Calculated properties

Q: What does PBEsol give for Ti3Ru5 (space group Cmmm)?
A: The density of states within about 0.2 eV of the Fermi level is 1.022 states/eV per atom.

Task: estimate the LDA result for monoclinic ordered GaP<sub>0.25</sub>As<sub>0.25</sub>Sb<sub>0.5</sub> (space group Cm) (remark: doubtful: the k-mesh, or the interpolation on it, may be too coarse).
Answer: density of states within about 0.2 eV of the Fermi level 0.034 states/eV per atom

Task: estimate the r²SCAN result for cubic TiSb (space group P2<sub>1</sub>3) (lattice parameters set to ZrSb values).
Answer: density of states within about 0.2 eV of the Fermi level 0.664 states/eV per atom, shear modulus (Hill average) 30.32 GPa, Young's modulus (Hill average) 75.92 GPa, elastic constant C11 103.6 GPa, elastic constant C12 24.79 GPa and elastic constant C44 25.42 GPa

Task: estimate the PBEsol result for monoclinic BaBiO3 (space group C2/m) (-3% uniaxial strain along [001]).
Answer: density of states within about 0.2 eV of the Fermi level 0.063 states/eV per atom, energy relative to the unstrained cell 6.959 meV/atom and uniaxial stress, positive in tension -4.460 GPa

Task: estimate the PBEsol result for NaCl-type ZnPo.
Answer: density of states within about 0.2 eV of the Fermi level 0.553 states/eV per atom, mean Fermi velocity 7.791 10⁵ m/s, shear modulus (Hill average) 19.51 GPa, Young's modulus (Hill average) 52.57 GPa, energy relative to the zinc blende structure 164.5 meV/atom and Poisson's ratio (Hill average) 0.347

Task: estimate the PBEsol result for trigonal TiWNbC<sub>3</sub> (space group P3m1).
Answer: density of states within about 0.2 eV of the Fermi level 0.367 states/eV per atom

Q: What does HSE06 give for Pt5Sn2 (space group P4/mmm)?
A: The density of states within about 0.2 eV of the Fermi level is 0.162 states/eV per atom.

Task: estimate the HSE06 result for TiB (space group Pnma) (-1.2% biaxial strain in the (010) plane).
Answer: density of states within about 0.2 eV of the Fermi level 0.330 states/eV per atom, energy relative to the unstrained cell 5.440 meV/atom and mean in-plane stress, positive in tension -7.188 GPa

Q: What does r²SCAN give for rhombohedral Ni<sub>2</sub>AuSn<sub>4</sub> (space group R-3m) (pressure: 4 GPa)?
A: The density of states within about 0.2 eV of the Fermi level is 0.321 states/eV per atom.

Task: estimate the BLYP result for Mg2Au2Ga (space group Immm) (remark: doubtful: it relaxed to a cell whose proportions differ from the given one's by over 8%).
Answer: density of states within about 0.2 eV of the Fermi level 0.317 states/eV per atom

Task: estimate the BLYP result for tetragonal Ca<sub>2</sub>Au<sub>5</sub>Al<sub>2</sub> (space group P4/mmm) (ε<sub>biax</sub> = +1% in the (100) plane) (remark: doubtful).
Answer: density of states within about 0.2 eV of the Fermi level 0.480 states/eV per atom

Q: What does HSE06 give for ThCuPO (space group P4/nmm)?
A: The density of states within about 0.2 eV of the Fermi level is 0.022 states/eV per atom.

Q: What does HSE06 give for hexagonal YOs<sub>3</sub>B<sub>2</sub> (space group P6/mmm)?
A: The density of states within about 0.2 eV of the Fermi level is 0.435 states/eV per atom.

Q: What does r2SCAN+rVV10 give for monoclinic Co<sub>2</sub>Rh<sub>3</sub>Pt<sub>2</sub> (space group C2/m)?
A: The density of states within about 0.2 eV of the Fermi level is 1.059 states/eV per atom, the spin polarisation near the Fermi level is -14.22 % and the largest spin moment on one atom is 2.260 μB.

Q: What does PBEsol+SOC give for tetragonal FeCu<sub>7</sub> (space group I4/mmm) (lattice parameters set to FePd<sub>7</sub> values)?
A: The density of states within about 0.2 eV of the Fermi level is 0.704 states/eV per atom, the largest spin moment on one atom is 3.003 μB and the largest orbital moment on one atom, in size is 0.109 μB.

Task: estimate the r²SCAN result for monoclinic ordered CaSi<sub>0.25</sub>Ge<sub>0.75</sub> (space group Cm) (lattice parameters set to Sr<sub>4</sub>SiGe<sub>3</sub> values).
Answer: density of states within about 0.2 eV of the Fermi level 0.376 states/eV per atom, shear modulus (Hill average) 24.05 GPa, Young's modulus (Hill average) 53.93 GPa, Poisson's ratio (Hill average) 0.121, longitudinal speed of sound in a polycrystal 4.342 km/s and transverse speed of sound in a polycrystal 2.850 km/s

Task: estimate the HSE06 result for tetragonal Cu<sub>8</sub>Al (space group I4/mmm).
Answer: density of states within about 0.2 eV of the Fermi level 0.250 states/eV per atom, shear modulus (Hill average) 52.17 GPa, Young's modulus (Hill average) 137.8 GPa, elastic constant C11 220.8 GPa, elastic constant C12 58.06 GPa and elastic constant C13 106.4 GPa

Q: What does r2SCAN+rVV10 give for tetragonal CoPd<sub>5</sub>Si<sub>3</sub> (space group I-4m2)?
A: The density of states within about 0.2 eV of the Fermi level is 0.327 states/eV per atom.

Task: estimate the N12 result for tetragonal Hf<sub>3</sub>V<sub>2</sub>C<sub>3</sub>N<sub>2</sub> (space group I4/mmm).
Answer: density of states within about 0.2 eV of the Fermi level 0.484 states/eV per atom

Q: What does PBEsol give for NiAs-type VS (space group P6<sub>3</sub>/mmc) (pressure: 7.5 GPa)?
A: The density of states within about 0.2 eV of the Fermi level is 0.662 states/eV per atom and the mean Fermi velocity is 4.023 10⁵ m/s.

Task: estimate the WC result for rhombohedral ordered Cd<sub>0.25</sub>Zn<sub>0.75</sub>S<sub>0.75</sub>Se<sub>0.25</sub> (space group R3m).
Answer: density of states within about 0.2 eV of the Fermi level 0.164 states/eV per atom

Q: What does r2SCAN+rVV10 give for Sc2Mn4SiGeC2 (space group Amm2) (+6.75% shear strain between [100] and [001])?
A: The density of states within about 0.2 eV of the Fermi level is 0.417 states/eV per atom, the spin polarisation near the Fermi level is -12.11 % and the largest spin moment on one atom is 1.924 μB.

Q: What does r²SCAN give for Mn5Ir4 (space group I4/mmm) (at 12 GPa) (remark: not the ground state)?
A: The density of states within about 0.2 eV of the Fermi level is 0.934 states/eV per atom, the spin polarisation near the Fermi level is -18.36 % and the largest spin moment on one atom is 2.717 μB.

Q: What does mBEEF give for orthorhombic ZrMo<sub>3</sub> (space group Immm)?
A: The density of states within about 0.2 eV of the Fermi level is 0.609 states/eV per atom and the mean Fermi velocity is 5.955 10⁵ m/s.

Q: What does HSE06 give for LaAu6Si2 (space group P4/mmm) (-1.6% biaxial strain in the (001) plane)?
A: The density of states within about 0.2 eV of the Fermi level is 0.296 states/eV per atom and the mean in-plane stress, positive in tension is -0.859 GPa.

Task: estimate the r²SCAN result for monoclinic NiPtGe<sub>2</sub> (space group P2<sub>1</sub>/m) (lattice parameters set to CoNiGe<sub>2</sub> values).
Answer: density of states within about 0.2 eV of the Fermi level 0.191 states/eV per atom

Q: What does TPSS give for Sr2Au6In (space group Fm-3m) (remark: doubtful)?
A: The density of states within about 0.2 eV of the Fermi level is 0.248 states/eV per atom.

Task: estimate the TM result for tetragonal SrZrSb (space group I4/mmm) (ε<sub>biax</sub> = +3.6% in the (001) plane).
Answer: density of states within about 0.2 eV of the Fermi level 1.103 states/eV per atom, energy relative to the unstrained cell 21.77 meV/atom and mean in-plane stress, positive in tension 3.197 GPa

Q: What does v2-sregTM give for orthorhombic Hf<sub>3</sub>B<sub>4</sub> (space group Immm) (pressure: 5 GPa) (remark: doubtful: the average over energy may be far from the value at the Fermi level itself, and can even change the other way)?
A: The density of states within about 0.2 eV of the Fermi level is 0.354 states/eV per atom.

Q: What does PBEsol+D3(BJ) give for cubic Ba<sub>3</sub>BiO (space group Pm-3m) (ε<sub>biax</sub> = +2% in the (111) plane)?
A: The density of states within about 0.2 eV of the Fermi level is 0.546 states/eV per atom.

Q: What does r²SCAN give for orthorhombic Hf<sub>3</sub>NbC<sub>3</sub>N (space group Amm2) (lattice parameters set to Hf<sub>3</sub>ZrC<sub>3</sub>N values)?
A: The density of states within about 0.2 eV of the Fermi level is 0.268 states/eV per atom.

Q: What does LDA give for orthorhombic AgPt<sub>2</sub>CoAl<sub>4</sub> (space group Cmmm)?
A: The density of states within about 0.2 eV of the Fermi level is 0.369 states/eV per atom.